According to MACE-MPA-0 (machine-learned potential), PdSe2 [Pa-3] has an enthalpy of formation of -0.28 eV atom⁻¹.
At the DFT-LDA level, Al2TaNbO8 [Cm, No. 8] (remark: doubtful: it includes the strain energy of another functional's geometry) shows an enthalpy of formation of -3.15 eV atom⁻¹.